amorphous In-Ga-Zn oxide (In:Ga:Zn = 2:2:1), Ga atom (with a share of the trapped electrons; neighbours O at 1.87, 1.89 and 1.90 Å; nearest metal In at 2.57 Å; 3.64 Å from the defect) at interstitial H (charge -1; as a hydroxyl; nearest metals Ga at 2.3 Å, In at 2.7 Å, Ga at 2.9 Å, In at 2.9 Å and Ga at 2.9 Å) / DFT-r2SCAN (remark: a learned potential made the glass; metals trap two of the electrons, and in HSE06 such forms are almost never as stable as charge +1) / gain of s electrons in the atom's sphere (relative to the same atom without the defect) 0.12
melt-quenched amorphous InGaZnO4 (quench rate 3 K/ps), Zn atom (with a share of the trapped electrons; neighbours O at 1.95, 1.97 and 2.02 Å; nearest metal Ga at 2.54 Å; 1.49 Å from the defect) at an O vacancy (charge 0; the missing O was bonded to 1 In, 1 Ga and 2 Zn; nearest metals Ga at 1.5 Å, Zn at 1.5 Å, In at 2.2 Å, Zn at 2.5 Å and Zn at 3.6 Å) / DFT-r2SCAN (remark: a learned potential made the glass) / gain of s electrons in the atom's sphere (relative to the same atom without the defect) 0.05
amorphous In-Ga-Zn oxide (In:Ga:Zn = 3:1:1), In atom (with a share of the trapped electrons; neighbours O at 2.04, 2.15, 2.19 and 2.53 Å; nearest metal Ga at 2.67 Å; 2.87 Å from the defect) at an O vacancy holding one H (charge -1; as H on metal; the missing O was bonded to 3 In and 1 Ga; nearest metals Ga at 1.7 Å, In at 2.4 Å, In at 2.6 Å, In at 2.9 Å and In at 3.4 Å) / DFT-r2SCAN (remark: a learned potential made the glass; it may ionize in a larger cell; metals trap two of the electrons, and in HSE06 such forms are almost never as stable as charge +1; includes a lasting rearrangement of the glass) / gain of s electrons in the atom's sphere (relative to the same atom without the defect) 0.09
Ga2O3 with an amorphous structure, Ga atom (with a share of the trapped electrons; neighbours O at 1.87, 1.89 and 1.96 Å; nearest metal Ga at 2.38 Å; 2.82 Å from the defect) at interstitial H (charge -1; as a hydroxyl; nearest metals Ga at 2.4 Å, Ga at 2.4 Å, Ga at 2.8 Å, Ga at 3.0 Å and Ga at 3.3 Å) / DFT-r2SCAN (remark: a learned potential made the glass; metals trap two of the electrons, and in HSE06 such forms are almost never as stable as charge +1; includes a lasting rearrangement of the glass) / gain of s electrons in the atom's sphere (relative to the same atom without the defect) 0.13
amorphous multicomponent oxide with In, Ga and Zn cations in a mole ratio of 1:3:2, Ga atom (with a share of the trapped electrons; neighbours O at 1.85, 1.85 and 1.86 Å; nearest metal In at 2.67 Å; 1.6 Å from the defect) at an O vacancy (charge 0; the missing O was bonded to 2 In, 1 Ga and 1 Zn; nearest metals In at 1.4 Å, Ga at 1.6 Å, In at 2.5 Å, Zn at 2.6 Å and Ga at 3.7 Å) / DFT-r2SCAN (remark: a learned potential made the glass) / gain of s electrons in the atom's sphere (relative to the same atom without the defect) 0.05
amorphous multicomponent oxide with In, Ga and Zn cations in a mole ratio of 2:1:1, In atom (with a share of the trapped electrons; neighbours O at 2.14, 2.16, 2.28 and 2.60 Å; nearest metal In at 2.84 Å; 4.36 Å from the defect) at interstitial H (charge -1; as a hydroxyl; nearest metals Ga at 2.4 Å, In at 2.5 Å, In at 2.6 Å, Zn at 2.7 Å and In at 3.0 Å) / DFT-r2SCAN (remark: a learned potential made the glass; it may ionize in a larger cell; metals trap two of the electrons, and in HSE06 such forms are almost never as stable as charge +1) / gain of s electrons in the atom's sphere (relative to the same atom without the defect) 0.22
amorphous multicomponent oxide with In, Ga and Zn cations in a mole ratio of 3:1:2, In atom (with a share of the trapped electrons; neighbours O at 2.13, 2.17 and 2.30 Å; nearest metal Ga at 2.59 Å; 5.25 Å from the defect) at an O vacancy holding one H (charge -1; as H on metal; the missing O was bonded to 2 In and 1 Ga; nearest metals In at 2.0 Å, In at 2.3 Å, Ga at 2.4 Å, Ga at 3.0 Å and Zn at 3.5 Å) / DFT-r2SCAN (remark: a learned potential made the glass; metals trap two of the electrons, and in HSE06 such forms are almost never as stable as charge +1) / gain of s electrons in the atom's sphere (relative to the same atom without the defect) 0.26
amorphous In-Ga oxide (In:Ga = 1:5), Ga atom (with a share of the trapped electrons; neighbours O at 1.91, 1.92 and 1.93 Å; nearest metal Ga at 2.46 Å; 1.52 Å from the defect) at an O vacancy (charge 0; the missing O was bonded to 3 Ga; nearest metals Ga at 1.5 Å, Ga at 1.6 Å, Ga at 2.2 Å, Ga at 3.5 Å and Ga at 3.9 Å) / DFT-r2SCAN (remark: a learned potential made the glass) / gain of s electrons in the atom's sphere (relative to the same atom without the defect) 0.10
amorphous multicomponent oxide with In, Ga and Zn cations in a mole ratio of 5:1:6, In atom (with a share of the trapped electrons; neighbours O at 2.15, 2.21, 2.24 and 2.26 Å; nearest metal Zn at 2.72 Å; 4.64 Å from the defect) at an O vacancy holding one H (charge -1; as H on metal; the missing O was bonded to 1 In, 1 Ga and 2 Zn; nearest metals Zn at 1.9 Å, Ga at 1.9 Å, In at 2.2 Å, Zn at 2.3 Å and Zn at 3.4 Å) / DFT-r2SCAN (remark: a learned potential made the glass; it may ionize in a larger cell; metals trap two of the electrons, and in HSE06 such forms are almost never as stable as charge +1) / gain of s electrons in the atom's sphere (relative to the same atom without the defect) 0.13
amorphous In-Ga-Zn oxide (In:Ga:Zn = 2:1:2), In atom (with a share of the trapped electrons; neighbours O at 2.15, 2.18 and 2.46 Å; nearest metal In at 2.81 Å; 2.0 Å from the defect) at an O vacancy (charge 0; the missing O was bonded to 2 In and 2 Zn; nearest metals In at 2.0 Å, In at 2.2 Å, Zn at 2.6 Å, Zn at 3.1 Å and In at 3.7 Å) / DFT-r2SCAN (remark: a learned potential made the glass; it may ionize in a larger cell) / gain of s electrons in the atom's sphere (relative to the same atom without the defect) 0.26
amorphous In-Ga oxide (In:Ga = 1:1), Ga atom (with a share of the trapped electrons; neighbours O at 1.88, 1.88 and 1.88 Å; nearest metal In at 2.97 Å; 1.67 Å from the defect) at an O vacancy (charge 0; the missing O was bonded to 2 In and 1 Ga; nearest metals Ga at 1.7 Å, In at 1.9 Å, In at 2.0 Å, Ga at 3.7 Å and In at 3.7 Å) / DFT-r2SCAN (remark: a learned potential made the glass; the structure isn't a minimum in HSE06) / gain of s electrons in the atom's sphere (relative to the same atom without the defect) 0.07
amorphous multicomponent oxide with In, Ga and Zn cations in a mole ratio of 2:1:3, In atom (with a share of the trapped electrons; neighbours O at 2.05, 2.10, 2.17 and 2.28 Å; nearest metal In at 2.76 Å; 2.39 Å from the defect) at an O vacancy holding one H (charge -1; as H on metal; the missing O was bonded to 1 In and 2 Zn; nearest metals Zn at 1.9 Å, Zn at 2.2 Å, In at 2.4 Å, In at 2.8 Å and Zn at 3.1 Å) / DFT-r2SCAN (remark: a learned potential made the glass; it may ionize in a larger cell; metals trap two of the electrons, and in HSE06 such forms are almost never as stable as charge +1) / gain of s electrons in the atom's sphere (relative to the same atom without the defect) 0.10